{"formula": "Ag3Au2Zn4", "sg": "C2/m", "case": "197Au Mössbauer parameters", "xc": "r²SCAN", "Au Mössbauer ΔEQ [mm/s]": -0.18}